First-principles data

| compound | space group | method | remark | result |
|---|---|---|---|---|
| Ti5NbCo6 | Immm | r2SCAN meta-GGA | - | electric field gradient Vzz at Nb -0.67 ×10²¹ V/m²; EFG asymmetry parameter η at the Nb site 0.17; magnitude of e²qQ/h at the Nb site 5.21 MHz; highest pure quadrupole resonance frequency of niobium 0.867 MHz |
| intermetallic La3In3Al2 | No. 63 | r2SCAN meta-GGA | metallic, and in good metals electrons carry most of the heat | bulk-to-shear modulus ratio 1.63; longitudinal wave speed cL 4.20 km/s; S-wave velocity VS 2.44 km/s; average acoustic velocity 2.71 km/s; Debye characteristic temperature 266 K; amorphous limit of the lattice thermal conductivity 0.55 W/mK |
| intermetallic NiPt9In2 | No. 123 | r2SCAN meta-GGA | - | nickel 3d density of states at the Fermi energy per eV per nickel atom 0.84; platinum 5d density of states at the Fermi energy per eV per platinum atom 0.87; indium 5s density of states at the Fermi energy per eV per indium atom 0.11; indium 5p density of states at the Fermi energy per eV per indium atom 0.10 |
| C3H9F5OSiTe | No. 14 | r2SCAN+rVV10 | - | calculated smallest direct gap 3.25 eV; calculated band gap with SOC 3.26 eV |
| Na5InI6 | C2/m | r2SCAN+rVV10 | - | electric field gradient Vzz at In 0.53 ×10²¹ V/m²; EFG asymmetry parameter η at the In site 0.28; magnitude of e²qQ/h at the In site 9.91 MHz; highest pure quadrupole resonance frequency of indium 1.64 MHz |
| Pb2SbI | R-3m | r2SCAN+rVV10 | - | centroid of the occupied Sb 5p PDOS (E_VBM = 0) -2.74 eV; I 5p orbital occupancy per atom 5.2; centroid of the occupied I 5p PDOS (E_VBM = 0) -3.67 eV |
| Ti2CoCu | P4/mmm | r2SCAN meta-GGA | - | mean imaginary part of the interband dielectric function from 800 to 2500 nm 32 |
| La2Co3Ge (lanthanum cobalt germanide) | No. 166 | r2SCAN meta-GGA | - | atomic volume 19 A^3/atom |
| Rb4U3PuTe8 (rubidium uranium plutonium telluride) | No. 166 | r2SCAN+rVV10 | - | E_form -1.3 eV atom⁻¹ |
| intermetallic Nb2CoPt9 | No. 123 | r2SCAN meta-GGA | - | Nb 4d orbital occupancy per atom 4.1; Nb 4d-band center vs. EF (occupied states) -4.10 eV; Co 3d orbital occupancy per atom 7.6; Co 3d-band center vs. EF (occupied states) -2.57 eV; Pt 5d orbital occupancy per atom 8.9; Pt 5d-band center vs. EF (occupied states) -3.97 eV |
| intermetallic ScMg5Pd4 | No. 123 | r2SCAN meta-GGA | - | d ln M/d ln V 0.54; incompressibility K 82.4 GPa |
| intermetallic Pd7Zn | No. 225 | r2SCAN meta-GGA | - | Pd 4d orbital occupancy per atom 9.3; Pd 4d-band center vs. EF (occupied states) -2.61 eV; Zn 3d orbital occupancy per atom 10; Zn 3d-band center vs. EF (occupied states) -7.00 eV |